DFT results

reaction Mo(cyclo[CCHCHCHCHCH])(C6H6)* → Mo(C6H6)* + cyclo[CCHCHCHCHCH]* on Si-terminated tetragonal MoSi2(112) by rev-vdW-DF2 (remark: this method missed its lab check; the path may rise further; only an estimate, as no saddle converged) → activation barrier from the adsorbed reactant 0.69 eV
O-transfer step from adsorbed CO$_{2}$ to the Ir(211) surface, CO$_{2}$* → CO* + O* by RPBE//rev-vdW-DF2 → activation barrier from the adsorbed reactant 0.54 eV, energy of the transition state relative to the gas-phase reactant 0.48 eV
reaction Rh(C2H4)(Cp)* → Rh(Cp)* + C2H4* on Rh(211) by optB88-vdW//rev-vdW-DF2 (remark: the same calculation in rev-vdW-DF2 missed its lab check) → activation barrier from the adsorbed reactant 0.32 eV
reaction Ru(acac)(CO)2* → Ru(CO)2* + acac* on Al-terminated RuAl(100), acac: acetylacetonate by optB88-vdW//rev-vdW-DF2 (remark: the same calculation in rev-vdW-DF2 missed its lab check; an earlier saddle may be higher) → activation barrier from the adsorbed reactant 0.24 eV
CHNH$_{2}$(ads) → CNH$_{2}$(ads) + H(ads) on HfN(100) with mixed Hf/N termination by RPBE//rev-vdW-DF2 (remark: the program warned about an electronic state) → activation barrier from the adsorbed reactant 1.37 eV
reaction HfCl* → Hf* + Cl* on Si-terminated HfSi(210) (axes b < c < a) by rev-vdW-DF2 (remark: this method missed its lab check) → activation barrier from the adsorbed reactant 1.15 eV
H-transfer step from adsorbed Ru(CH$_{2}$CHCH$_{2}$) to the Ru(0001) surface, Ru(CH$_{2}$CHCH$_{2}$)* → Ru(CH$_{2}$CCH$_{2}$)* + H* by optB88-vdW//rev-vdW-DF2 (remark: the same calculation in rev-vdW-DF2 missed its lab check) → activation barrier from the adsorbed reactant 0.78 eV
elementary step MoO$_{2}$(NH$_{3}$)Cl$_{2}$* → MoO$_{2}$(NH$_{3}$)Cl* + Cl* on β-Mo$_{2}$N(001) (Mo/N termination) by optB88-vdW//rev-vdW-DF2 (remark: the same calculation in rev-vdW-DF2 missed its lab check) → activation barrier from the adsorbed reactant 0.35 eV
CH$_{2}$C(CH$_{2}$)NCHC* → CH$_{2}$C(CH$_{2}$)N* + CHC* step on the Ni-terminated (100) facet of δ-Ni$_{2}$Si, indexed with b < a < c by RPBE//rev-vdW-DF2 (remark: the surface itself rearranges) → activation barrier from the adsorbed reactant 1.18 eV
the reaction HCO* → CH* + O* on Si-terminated tetragonal WSi2(112) by optB88-vdW//rev-vdW-DF2 (remark: the same calculation in rev-vdW-DF2 missed its lab check) → activation barrier from the adsorbed reactant 0.80 eV
the reaction MoO2Cl2* → MoO2Cl* + Cl* on Mo(110) precovered with 10.7 H per nm², 1.12 nm² cell by r2SCAN+rVV10//rev-vdW-DF2 (remark: the same calculation in rev-vdW-DF2 missed its lab check on clean surfaces' barriers; the layer rearranges into a higher form than its reference, and a lower one may exist; it may split as it lands) → activation barrier from the adsorbed reactant 0.47 eV
the reaction Al(CH3CH(CH2)CH3)(acac)* → Al(acac)* + CH3CH(CH2)CH3* on Al/Ni-terminated NiAl(110), acac: acetylacetonate by RPBE//rev-vdW-DF2 → activation barrier from the adsorbed reactant 0.68 eV
the reaction Ti(CH3CH(CH3)O)4* → Ti(CH3CH(CH3)O)3(CH3C(CH3)O)* + H* on Si-terminated C49-TiSi2(021) (axes a < c < b) by RPBE//rev-vdW-DF2 (remark: the reactant is unbound in this method, so this means little) → activation barrier from the adsorbed reactant 1.53 eV
the reaction N(CH3)2* → CH3NCH2* + H* on Si-terminated NbSi2(10-12) by RPBE//rev-vdW-DF2 → activation barrier from the adsorbed reactant 1.46 eV
dissociation of adsorbed Al(N(CH$_{3}$)$_{2}$)I into Al(N(CH$_{3}$)$_{2}$)* and I* on Al-terminated γ-TiAl(110) by optB88-vdW//rev-vdW-DF2 (remark: the same calculation in rev-vdW-DF2 missed its lab check; the saddle has no imaginary mode on a rigid slab; the top lies below the separated reactants or products) → activation barrier from the adsorbed reactant 0.72 eV
surface reaction AlH(ads) → Al(ads) + H(ads) on Cu(111) by rev-vdW-DF2 (remark: this method missed its lab check) → activation barrier from the adsorbed reactant 0.55 eV
the reaction cyclo[CH(SiH2)CHCHCHCH]* → (Cp)* + SiH2* on Ni/Si-terminated NiSi(010) (axes b < a < c) by RPBE//rev-vdW-DF2 → activation barrier from the adsorbed reactant 0.62 eV
the reaction SiH2Br* → SiHBr* + H* on W(110) by RPBE//rev-vdW-DF2 → activation barrier from the adsorbed reactant 0.03 eV
the reaction Al(CH3)3Cl* → Al(CH3)3* + Cl* on Al-terminated Al3Ta(110) by r2SCAN+rVV10//rev-vdW-DF2 (remark: the same calculation in rev-vdW-DF2 missed its lab check; only an estimate, as no saddle converged) → activation barrier from the adsorbed reactant 0.40 eV
Cl-transfer step from adsorbed BH$_{2}$Cl to the Ni(111) surface, BH$_{2}$Cl* → BH$_{2}$* + Cl* by rev-vdW-DF2 (remark: this method missed its lab check) → activation barrier from the adsorbed reactant 0.26 eV, energy of the transition state relative to the gas-phase reactant -1.63 eV
reaction AlH(Cp)* → Al(Cp)* + H* on Al-terminated Al3Ti(110) by rev-vdW-DF2 (remark: this method missed its lab check) → activation barrier from the adsorbed reactant 0.40 eV
the reaction CNH2* → CNH* + H* on Si-terminated MnP-type RhSi(011) (axes b < a < c) by RPBE//rev-vdW-DF2 → activation barrier from the adsorbed reactant 1.16 eV